Computed values

When R-3c Ga2O3(01-12) on Pnma NiSi(001) is calculated with r²SCAN+rVV10 (remark: an idealized interface; this method failed its lab check), the inverse interface capacitance with relaxed ions is -1.2 m²/F and the added equivalent oxide thickness with relaxed ions is -0.4 Å.

We ran r²SCAN+rVV10 on Zr3GeO8(001)/WSi2(001) (remark: an idealized interface; this method failed its lab check) and found that its inverse interface capacitance with relaxed ions is 0.5 m²/F and its added equivalent oxide thickness with relaxed ions is 0.2 Å.

When P41212 TeO2(110) on Im-3m Fe(110) is calculated with r²SCAN+rVV10 (remark: an idealized interface; this method failed its lab check), the inverse interface capacitance with relaxed ions is -0.3 m²/F and the added equivalent oxide thickness with relaxed ions is -0.1 Å.

When MgF2(100)/1L-WS2 is calculated with r²SCAN+rVV10 (remark: an idealized interface; this method failed its lab check), the inverse interface capacitance with relaxed ions is 11.1 m²/F and the added equivalent oxide thickness with relaxed ions is 3.8 Å.

When Pm-3m BaZrO3(100), distorted by relaxation, on Fm-3m Ir(100) is calculated with r²SCAN+rVV10 (remark: it rests on a soft mode; an idealized interface; this method failed its lab check), the inverse interface capacitance with relaxed ions is 0.8 m²/F and the added equivalent oxide thickness with relaxed ions is 0.3 Å.

When LaOCl(001)/WC(10-10) is calculated with r²SCAN+rVV10 (remark: an idealized interface; this method failed its lab check), the inverse interface capacitance with relaxed ions is 4.3 m²/F and the added equivalent oxide thickness with relaxed ions is 1.5 Å.

When BeO(11-20)/Fe(100) is calculated with r²SCAN+rVV10 (remark: an idealized interface; this method failed its lab check), the inverse interface capacitance with relaxed ions is -0.8 m²/F and the added equivalent oxide thickness with relaxed ions is -0.3 Å.

We ran r²SCAN+rVV10 on triclinic HfZrO4(110)/Ir(111) (remark: an idealized interface; this method failed its lab check) and found that its inverse interface capacitance with relaxed ions is 0.5 m²/F and its added equivalent oxide thickness with relaxed ions is 0.2 Å.